First-principles data

Ba3Mn2WO9 (space group P-3m1) was studied in DFT (r2SCAN), where its mean spins with what they induce (Mn) equals 3.99 μB.
Within r2SCAN+U, KWF5 (space group C2/c) is found to have a mean spins with what they induce (W) of 2 μB.
RaGdAgS3 (space group C2/m) was studied in r2SCAN+rVV10, where its mean spins with what they induce (Gd) equals 7 μB.
Within r2SCAN+U+rVV10, KTl2TiBr6 (space group P-1) is found to have a mean spins with what they induce (Ti) of 1 μB.
Hf2CrAl (space group P4/mmm) was studied in DFT (r2SCAN), where its mean spins with what they induce (Cr) equals 0.71 μB.
Within DFT (r2SCAN), AgZn(SeO4)2 (space group C2/m) is found to have a mean spins with what they induce (Ag) of 1 μB.
CoAuSb2 (space group P-3m1) was studied in DFT (r2SCAN), where its mean spins with what they induce (Co) equals 0.56 μB.
copper(II) tantalate (space group C2/m) was studied in r2SCAN+U, where its mean spins with what they induce (Cu) equals 1 μB.
Cr2CoIr (space group P4/mmm) was studied in DFT (r2SCAN), where its mean spins with what they induce (Cr) equals 2.55 μB and its mean spins with what they induce (Co) equals 1.25 μB.
Within r2SCAN+U, EuMn4Al8 (space group I4/mmm) is found to have a mean spins with what they induce (Eu) of 7.17 μB and a mean spins with what they induce (Mn) of 2.89 μB.
Within r2SCAN+U, EuScGe (space group I4/mmm) is found to have a mean spins with what they induce (Eu) of 7.1 μB.
Within DFT (r2SCAN), Zr2TiSn (space group P4/mmm) (remark: With all its spins parallel, the crystal lies 36 meV per spin above this order in r2SCAN, which is far less than in the model. So its spins don't follow the model, and none of these values can be relied on) is found to have a mean spins with what they induce (Ti) of 2.24 μB.
K2FeF6 (space group C2/m) was studied in r2SCAN+U, where its mean spins with what they induce (Fe) equals 4 μB.
Bi3FeO7 (space group P21) was studied in DFT (r2SCAN), where its mean spins with what they induce (Fe) equals 4.9 μB.
Within r2SCAN+U, spinel CdFe2O4 (space group Fd-3m) is found to have a mean spins with what they induce (Fe) of 5 μB.
Within DFT (r2SCAN), CsGdW2O8 (space group P-3m1) is found to have a mean spins with what they induce (Gd) of 7 μB.
Within r2SCAN+U, Pb3Cr2(PO4)4 (space group P21/c) is found to have a mean spins with what they induce (Cr) of 3 μB.
W2CoRh (space group P4/mmm) was studied in DFT (r2SCAN), where its mean spins with what they induce (Co) equals 1.25 μB.
Within r2SCAN+U, KMn(SO4)2 (space group C2/m) is found to have a mean spins with what they induce (Mn) of 4 μB.
Within DFT (r2SCAN), KAgAlF6 (space group C2) is found to have a mean spins with what they induce (Ag) of 1 μB.
Within r2SCAN+U+rVV10, KNaFeCl4 (space group P21) is found to have a mean spins with what they induce (Fe) of 4 μB.
VRuAs (space group Pnma) was studied in DFT (r2SCAN), where its mean spins with what they induce (V) equals 1.96 μB.
CdNi(TeO3)2 (space group P1) was studied in r2SCAN+U, where its mean spins with what they induce (Ni) equals 2 μB.
EuAuCd (space group Pnma) was studied in r2SCAN+U, where its mean spins with what they induce (Eu) equals 7.21 μB.
Within DFT (r2SCAN), Zn2CrO4 (space group Imma) is found to have a mean spins with what they induce (Cr) of 2 μB.
Within r2SCAN+U, Cu3Zn(OH)6Cl2 (space group R-3m) is found to have a mean spins with what they induce (Cu) of 1 μB.
Within r2SCAN+rVV10, C8H16Cl2CuHg2N8 (space group P-1) is found to have a mean spins with what they induce (Cu) of 1 μB.
La3MnGaS7 (space group P63) was studied in DFT (r2SCAN), where its mean spins with what they induce (Mn) equals 4.91 μB.
Within r2SCAN+U, RbSrCrO4 (space group P21/m) is found to have a mean spins with what they induce (Cr) of 1 μB.
Within DFT (r2SCAN), MnGe13Si17P (space group Pm) is found to have a mean spins with what they induce (Mn) of 3.71 μB.
quadruple perovskite GdCu3Fe4O12 was studied in DFT (r2SCAN), where its mean spins with what they induce (Gd) equals 6.98 μB and its mean spins with what they induce (Fe) equals 4.65 μB.
Within r2SCAN+U, Ra2CrF6 (space group Cmce) is found to have a mean spins with what they induce (Cr) of 4 μB.